HfO<sub>2</sub>(001) (monoclinic, aminated, 3.8 bridging NH<sub>2</sub> + 3.8 bridging OH per nm²), surface N atom (bonded to 2 H and 2 Hf, and to Hf of the adsorbate; donating an H bond to Cl; 0.1 Å above the adsorbate-free surface's top heavy atom) beside intact adsorbed HfCl4, 0.95 nm⁻² coverage | HSE06 ΔSCF on r²SCAN+rVV10 geometries (remark: its lab check passed, but had no case like this; the surface is metastable, as it has a lower form) | core-level N 1s binding energy (from the vacuum level of the adsorbate-free surface, calibrated to one measured line): 402.40 eV
TiN(111), with a full layer of NH in the places of the next N, N atom (in NH3, which has no bond to the surface; bonded to 3 H; accepting an H bond from N, donating an H bond to N) of reacted NH2 (turned into NH3 (with H from the slab, with no bond to the surface)), coverage 1.08 per nm² | r²SCAN ΔSCF on r²SCAN+rVV10 geometries (remark: its lab check passed, but had no case like this; an idealized termination; other products may be lower; a charge-transfer final state, so the main line may lie higher) | core-level N 1s binding energy (from the Fermi level, calibrated to one measured line): 399.88 eV | core-level N 1s binding-energy shift (relative to the substrate's own line): 2.66 eV | final-state (screening) part of the N 1s shift (relative to the substrate's own line): 2.93 eV
α-cristobalite SiO2(101) with 4.9 single silanols per nm², N atom (in a molecule with no bond to the surface; bonded to 2 H and C; accepting an H bond from O, donating an H bond to O) of intact adsorbed MeNH2, coverage 0.61 per nm² | HSE06 ΔSCF on r²SCAN+rVV10 geometries (remark: its lab check passed, but had no case like this) | core-level N 1s binding energy (from the vacuum level of the adsorbate-free surface, calibrated to one measured line): 405.59 eV
pristine CoSi<sub>2</sub>(111) terminated by a complete Si–Co–Si triple layer, N atom (bonded to H, N and C) of intact adsorbed benzotriazole, 0.91 nm⁻² coverage | PBEsol ΔSCF on r²SCAN+rVV10 geometries (remark: its lab check passed, but had no case like this) | core-level N 1s binding energy (from the Fermi level, calibrated to one measured line): 401.25 eV
nitrided SiO2 on Si(001), N atom (bonded to 3 Si at 1.73 to 1.77 Å; 2.8 Å from the defect's centre; 0.3 Å into the amorphous SiO2 from the interface) at a regular Si-Si bond with added S (charge 0; 0.9 Å into the Si from the interface) in a stack | HSE06 ΔSCF (remark: atoms' shifts narrowly missed their lab check; one small model of the interface) | core-level N 1s binding energy (from the valence band maximum of Si, calibrated to one measured line): 397.03 eV
clean Ge(100)-p(2×2) with buckled dimers, N atom (in H3N2; bonded to H and N, and to Ge of the surface) of the adsorbed product of the step N2H4 → NHNH2* + H* (N2H4 dissociates at a bond to H), 0.78 nm⁻² coverage | r²SCAN ΔSCF on r²SCAN+rVV10 geometries (remark: the product may have lower forms) | core-level N 1s binding energy (from the vacuum level of the adsorbate-free surface, calibrated to one measured line): 404.09 eV
Ru(0001) with one fcc-bound H atom per top-layer Ru atom, N atom (in C12H33HfN4, which has no bond to the surface; bonded to H, 2 C and Hf) of reacted Hf(NEtMe)4 (turned into C12H33HfN4 (with H from the slab, with no bond to the surface)), 0.63 nm⁻² coverage | r²SCAN ΔSCF on r²SCAN+rVV10 geometries (remark: its lab check passed, but had no case like this; other products may be lower; the hole is probably overscreened in this small cell) | core-level N 1s binding energy (from the Fermi level, calibrated to one measured line): 400.53 eV
hydroxylated wurtzite ZnO(10-10) with 3.0 terminal OH, 3.0 bridging OH and 3.0 H<sub>2</sub>O per nm², N atom (in C4H13N2Si; bonded to 2 C and Si; accepting an H bond from O) of the adsorbed product of the step O-H* + SiH(NMe2)3 → O-SiH(NMe2)2* + HNMe2, 0.75 nm⁻² coverage | r²SCAN ΔSCF on r²SCAN+rVV10 geometries (remark: its lab check passed, but had no case like this; the product may have lower forms) | core-level N 1s binding energy (from the vacuum level of the adsorbate-free surface, calibrated to one measured line): 403.60 eV
bare β-Si3N4(0001), surface N atom (bonded to 2 Si, and to Si of the adsorbate; 0.2 Å below the adsorbate-free surface's top heavy atom) beside intact adsorbed SiH2(NEt2)2, coverage 0.67 per nm² | r²SCAN ΔSCF on r²SCAN+rVV10 geometries (remark: its lab check passed, but had no case like this; the surface is metastable, as it has a lower form; partly dissociated, with a bond stretched by over 18%; at best metastable, as a reacted form is lower) | core-level N 1s binding energy (from the vacuum level of the adsorbate-free surface, calibrated to one measured line): 403.12 eV | core-level N 1s binding-energy shift (relative to the substrate's own line): 0.49 eV | initial-state part of the N 1s shift (relative to the substrate's own line): 0.47 eV | final-state (screening) part of the N 1s shift (relative to the substrate's own line): 0.02 eV
bare GaN(10-10), surface N atom (bonded to 3 Ga, and to Al of the adsorbate; level with the adsorbate-free surface's top heavy atom) beside reacted AlMe2(OiPr) (split into C4H10AlO (on Ga and N) and CH3 (on Ga)), coverage 1.01 per nm² | HSE06 ΔSCF on r²SCAN+rVV10 geometries (remark: its lab check passed, but had no case like this; other products may be lower) | core-level N 1s binding energy (from the vacuum level of the adsorbate-free surface, calibrated to one measured line): 401.52 eV | core-level N 1s binding-energy shift (relative to the substrate's own line): -0.27 eV
(10-10)-oriented AlN whose outermost Al atoms each carry one OH and whose outermost N atoms each carry one H, N atom (in C8H25HfN4; bonded to 2 C and Hf; one of 3 alike) of reacted Hf(NMe2)4 (split into C6H18HfN3 (on O) and C2H7N (with H from the slab, with no bond to the surface)), 1.08 nm⁻² coverage | r²SCAN ΔSCF on r²SCAN+rVV10 geometries (remark: its lab check passed, but had no case like this; the surface is metastable, as it has a lower form; other products may be lower) | core-level N 1s binding energy (from the vacuum level of the adsorbate-free surface, calibrated to one measured line): 401.66 eV | core-level N 1s binding-energy shift (relative to the substrate's own line): -0.13 eV | initial-state part of the N 1s shift (relative to the substrate's own line): -0.74 eV | final-state (screening) part of the N 1s shift (relative to the substrate's own line): 0.61 eV
clean Cu(111), N atom (bonded to 2 C and Zr; N-C 1.45 Å, N-Zr 2.06 Å) of intact adsorbed Zr(NEtMe)4, 0.67 nm⁻² coverage | r²SCAN ΔSCF on r²SCAN+rVV10 geometries (remark: its lab check passed, but had no case like this) | core-level N 1s binding energy (from the Fermi level, calibrated to one measured line): 397.82 eV